- Ni$_7$RuSi$_{12}$ in C222: DFT-PBEsol atomic volume 12.6 Å³ per atom
- MgLaCuP$_2$ in P3m1, (11$\bar{2}$0) surface, slab thickness = 4.1 Å: hybrid DFT (HSE06) IP 4.16 eV
- GdCuGa$_3$ in I4mm, (100) surface, slab thickness = 6.1 Å: HSE12 net magnetization 1.45 μB/atom
- NiAs-type ScTe in P6$_3$/mmc, cadmium-for-scandium substitution, 1-in-24 replacement: hybrid DFT (HSE06) average DOS within approximately ±0.4 eV of the Fermi level 0.483 states/eV per atom
- epsilon-CoSi, silver-for-silicon substitution, 1-in-16 replacement: DFT-PBEsol (remark: doubtful: the moment doesn't fit the electron count, so bands are partly filled on this k-mesh) total magnetic moment per cell 1.627 Bohr magnetons, largest local magnetic moment (spin contribution) 0.175 Bohr magnetons
- NbMo$_3$N$_4$ in P3m1, tungsten-for-niobium substitution (site 1 of 2), 25% W substitution: OFR2 average DOS within approximately ±0.4 eV of the Fermi level 0.373 states/eV per atom
- Ca2LaRh in Cmcm: DFT-PBEsol atomic volume 30.2 Å³ per atom
- LaCu2F6 in C2/m, (110) surface, 14.7 Å film: PET-OMat-S (machine-learned potential) specific surface energy 0.27 J/m^2